hydroxylated monoclinic HfO2(001), with 7.6 bridging OH per nm², reaction O-Hf(NEtMe)3* + H2O → O-Hf(NEtMe)2(OH)* + HNEtMe (co-reactant's ligand exchange; following O-H* + Hf(NEtMe)4 → O-Hf(NEtMe)3* + HNEtMe; the grafted Hf is bonded to two O and one OH of the surface), 1.06 nm² cell | rev-vdW-DF2//r²SCAN+rVV10 (remark: r2SCAN+rVV10 missed its lab check on barriers; a higher saddle may lie on the way; the barrier may be largely the molecule's release from another site) | activation barrier (from the adsorbed state) 0.92 eV | transition-state energy (relative to the separated reactants) 0.07 eV | reverse barrier (from the adsorbed products) 1.00 eV
H-covered Si(001)-2×1, with its top three layers of Ge, reaction H* + H* → H2(g) (recombinative desorption) with one atom from each of two neighbouring top atoms that aren't dimerised (GeH-H and GeH-H), 2.36 nm² simulation cell | r²SCAN+rVV10 (remark: this method missed its lab check on barriers; a lower path may exist) | activation barrier 2.17 eV | reverse barrier (from the adsorbed products) 2.27 eV
H-covered Si(001)-(2×1) with rebonded SB step edges, apart from the reacting sites, reaction C2H2(g) → C2H2* (addition to dangling bonds; one C atom bonds to each site) at two neighbouring rebonded atoms at a step's foot (bare Si and bare Si), 4.73 nm² simulation cell | ωB97M-V//r²SCAN+rVV10 (remark: r2SCAN+rVV10 missed its lab check on barriers; a barrierless path may exist) | activation barrier (from the adsorbed state) 0.09 eV | transition-state energy (relative to the separated reactants) -0.78 eV | reverse barrier 2.75 eV | overall barrier (largest rise from any state to a later one) 0.09 eV
Ge(110) surface with its remaining dangling bonds terminated by H, reaction SnH4(g) → SnH3* + H* (dissociative adsorption) at two bonded surface atoms (bare Ge and bare Ge), 1.36 nm² simulation cell | HSE06-D3(BJ)//r²SCAN+rVV10 with a CCSD(T) cluster correction (remark: r2SCAN+rVV10 missed its lab check on barriers) | activation barrier (from the adsorbed state) 0.40 eV | transition-state energy (relative to the separated reactants) -0.12 eV | reverse barrier 2.04 eV | overall barrier (largest rise from any state to a later one) 0.40 eV